First-principles data

LiTiPdAl (space group F-43m) was studied in r²SCAN+rVV10, where its total magnetic moment per atom equals 0.00 Bohr magnetons per atom.
Within r²SCAN+rVV10, CuSe2Cl6 (space group P-1) is found to have a crystal density of 3.12 g/cm³, an energy relative to competing phases of 57 meV per atom and an energy of cohesion of 2.44 eV/atom.
Within r²SCAN+rVV10, TaNbSe (space group P4/nmm) is found to have a crystal density of 10.38 g/cm³, an energy relative to competing phases of -11 meV per atom, an energy of cohesion of 6.56 eV/atom and a DOS at the Fermi level of 0.57 per eV per atom.
La4Ti3O9S3 (space group P4/nmm) was studied in r²SCANh, where its calculated energy band gap equals 1.97 eV.
Within DFT-r2SCAN, tetragonal MgTiNi2Bi2 (space group P-4m2) is found to have a ΔEf of -0.32 eV/atom.
monoclinic K2NbO3(OH) (space group Cm) was studied in DFT-r2SCAN, where its crystal density equals 3.64 g/cm³, its energy relative to competing phases equals 2 meV per atom and its energy of cohesion equals 5.00 eV/atom.
Within r²SCAN+rVV10, hexagonal MoKrI3 (space group P-6m2) is found to have a maximum atomic magnetic moment μ_max of 2.07 Bohr magnetons and a saturation magnetisation μ_0M_s of 0.00 T.
tetragonal CdPbPo2 (space group P-421m) was studied in r²SCAN+rVV10, where its bulk modulus equals 28 GPa.